Computed values

r²SCAN+rVV10 predicts that the reaction Cr* + 3 F* + Sn(acac)2(g) → Cr vacancy + CrF2(acac)(g) + SnF(acac)(g) at a top Cr atom (originally bonded to 5 F) on 5-coordinated surface site of CrF3 (01-12) (surface unit cell of 1.27 nm²) (remark: this method missed its lab check on which materials etch; includes a rearrangement of the surface) has an overall reaction energy, normalised to the number of atoms removed of 5.22 eV. r²SCAN+rVV10 predicts that the reaction Mg* + 2 F* + THF(g) → Mg vacancy + MgF2(THF)(g) at a top Mg atom (originally bonded to 5 F) on (110)-oriented MgF2 surface (surface unit cell of 1.58 nm²) (remark: not checked against measurements) has an overall reaction energy, normalised to the number of atoms removed of 4.88 eV.